Calculated properties

* a-SiO₂ (4.1 OH/nm²), pentanenitrile adsorbed, cell footprint 1.45 nm²: transition-state theory on optB88-vdW//r²SCAN+rVV10 (remark: not checked against measurements; one patch of a glass that a learned potential made; the slab has a lower form) activation energy for molecular desorption from the Arrhenius equation at 250 °C 1.35 eV, log10 of the first-order rate constant for molecular desorption in s⁻¹ at 150 °C 2.1, log10 of the first-order rate constant for molecular desorption in s⁻¹ at 250 °C 5.2, log10 of the first-order rate constant for molecular desorption in s⁻¹ at 350 °C 7.3, log10 of the first-order rate constant for molecular desorption in s⁻¹ at 450 °C 8.7